Calculated properties

With hybrid DFT (HSE06), we obtain for CoPSe (space group P213) a heat of formation of -0.5 eV per atom.
Calculations on YNiCuSi2 (space group I-4m2) with BLYP yield a heat of formation of -0.6 eV per atom.
Calculations on the scandium palladium arsenide ScPdAs (space group F-43m, no. 216) with DFT (r2SCAN) yield a heat of formation of -1.2 eV per atom.
With SCAN+rVV10, we obtain for the Ti-Pd-In compound TiPdIn (space group P6_3/mmc, no. 194) a heat of formation of -0.6 eV per atom.
With hybrid DFT (HSE06), we obtain for Mg5HgS2Se2Te2 (space group P1, no. 1) a heat of formation of -1.1 eV per atom.
Calculations on Ru4Hf3Si (space group Im-3m) with DFT (PBEsol) yield a heat of formation of -0.8 eV per atom.
With DFT (r2SCAN), we obtain for the molybdenum iridium germanide MoIrGe (space group F-43m, no. 216) a heat of formation of -0.2 eV per atom.
With MACE-MPA-0 (machine-learned potential), we obtain for the Co-Ni-Ir compound Co9Ni2Ir (space group P-62m, no. 189) a heat of formation of 0.0 eV per atom.
With DFT (LDA), we obtain for MoNi2Si2 (space group P4/mbm) (remark: doubtful: it includes the strain energy of another functional's geometry) a heat of formation of -0.5 eV per atom.
Calculations on BaIrZnIn (space group R3m) with PET-OMAD-S (machine-learned potential) yield a heat of formation of -0.2 eV per atom.
With hybrid DFT (HSE06), we obtain for BaAgSeF (space group P4/nmm) a heat of formation of -2.2 eV per atom.
With r²SCAN+D3(BJ)-ATM+SOC, we obtain for InGa3Se4I4 (space group P1) (remark: doubtful: it includes the strain energy of another functional's geometry) a heat of formation of -0.7 eV per atom.
With PET-OMat-S (machine-learned potential), we obtain for the Ag-In-Sn compound AgIn2Sn (space group P4mm, no. 99) a heat of formation of 0.0 eV per atom.
Calculations on TaNb2N3 (space group P-62c) with PET-OMat-S (machine-learned potential) yield a heat of formation of -1.1 eV per atom.
With RPA@r²SCAN, we obtain for MgTlO6Cl (space group P312, no. 149) a heat of formation of -0.3 eV per atom.
With WC, we obtain for the Lu-Pd-Ga compound LuPd2Ga2 (space group I4/mmm, no. 139) (remark: doubtful: it includes the strain energy of another functional's geometry) a heat of formation of -0.7 eV per atom.
With SCAN+rVV10, we obtain for Cs4KClI4 (space group Immm, no. 71) (remark: doubtful: it includes the strain energy of another functional's geometry) a heat of formation of -2.0 eV per atom.
With rev-vdW-DF2, we obtain for CaZnSi3 (space group I4mm) a heat of formation of -0.1 eV per atom.
Calculations on Mg2AsN3 (space group Cmc2_1, no. 36) with DFT (PBEsol) yield a heat of formation of -0.6 eV per atom.
With r²SCAN+SOC, we obtain for Ga5P4As (space group I-4m2) a heat of formation of -0.5 eV per atom.
Calculations on ZnCd4Se5 (space group R3m) with r²SCAN+D4 yield a heat of formation of -0.7 eV per atom.
Calculations on the scandium hafnium telluride Sc2HfTe4 (space group Cmmm, no. 65) with DFT (r2SCAN) yield a heat of formation of -1.2 eV per atom.
With PET-MAD-S 1.6 (machine-learned potential), we obtain for the platinum molybdenum telluride PtMoTe4 (space group P-6m2, no. 187) (remark: doubtful: it includes the strain energy of another functional's geometry) a heat of formation of -0.2 eV per atom.
With PET-MAD-S 1.6 (machine-learned potential), we obtain for Hf2SnPtSe8 (space group P2/m) (remark: doubtful: it includes the strain energy of another functional's geometry) a heat of formation of -0.9 eV per atom.